Simulation summary

r2SCAN+U shifted to the HSE06 gap gives KCr(C2O4)2·2H2O (C2/m) an onset of direct absorption at 1 per μm of 5.27 eV, a calculated onset above band gap of 0.28 eV, an onset of direct absorption at 10 per μm of 5.47 eV, a direct absorption at 589 nm of 0.00 per μm and an efficiency of an ideal solar cell 0.5 μm thick by direct absorption of 0.0 %.

r2SCAN+rVV10 shifted to the HSE06 gap predicts that C₅H₂Cl₂N₄ (No. 19) has an onset of direct absorption at 1 per μm of 4.33 eV, a calculated onset above band gap of 0.04 eV, an onset of direct absorption at 10 per μm of 4.53 eV, a direct absorption at 589 nm of 0.00 per μm and an efficiency of an ideal solar cell 0.5 μm thick by direct absorption of 0.0 %.

r2SCAN+rVV10 shifted to the HSE06 gap gives C₁₂H₁₅Cl₂NO₄ (No. 2) an onset of direct absorption at 1 per μm of 4.84 eV, a calculated onset above band gap of 0.00 eV, an onset of direct absorption at 10 per μm of 4.92 eV, a direct absorption at 589 nm of 0.00 per μm and an efficiency of an ideal solar cell 0.5 μm thick by direct absorption of 0.0 %.

r2SCAN shifted to the HSE06 gap gives BaLi₂SiO₄ (No. 185) an onset of direct absorption at 1 per μm of 7.18 eV, a calculated onset above band gap of 0.87 eV, an onset of direct absorption at 10 per μm of 7.41 eV, a direct absorption at 589 nm of 0.00 per μm and an efficiency of an ideal solar cell 0.5 μm thick by direct absorption of 0.0 %.

r2SCAN+rVV10 shifted to the HSE06 gap gives C₁₈H₁₂F₄MnN₂O₆ (No. 2) an onset of direct absorption at 1 per μm of 4.29 eV, a calculated onset above band gap of 1.46 eV, an onset of direct absorption at 10 per μm of 4.61 eV, a direct absorption at 589 nm of 0.00 per μm and an efficiency of an ideal solar cell 0.5 μm thick by direct absorption of 1.1 %.

r2SCAN+U shifted to the HSE06 gap gives LiMgMoCl₆ (lithium magnesium molybdenum chloride) (No. 163) an onset of direct absorption at 1 per μm of 3.89 eV, a calculated onset above band gap of 0.26 eV, an onset of direct absorption at 10 per μm of 4.86 eV, a direct absorption at 589 nm of 0.00 per μm and an efficiency of an ideal solar cell 0.5 μm thick by direct absorption of 0.2 %.

r2SCAN shifted to the HSE06 gap predicts that Be₂Pr₂SiO₇ (No. 113) (remark: 4f levels left out) has an onset of direct absorption at 1 per μm of 6.81 eV, a calculated onset above band gap of 0.21 eV, an onset of direct absorption at 10 per μm of 7.17 eV, a direct absorption at 589 nm of 0.00 per μm and an efficiency of an ideal solar cell 0.5 μm thick by direct absorption of 0.0 %.

r2SCAN+rVV10 shifted to the HSE06 gap gives BaSr2MnS4 (Cmcm) an onset of direct absorption at 1 per μm of 3.54 eV, a calculated onset above band gap of 0.60 eV, an onset of direct absorption at 10 per μm of 3.83 eV, a direct absorption at 589 nm of 0.00 per μm and an efficiency of an ideal solar cell 0.5 μm thick by direct absorption of 1.1 %.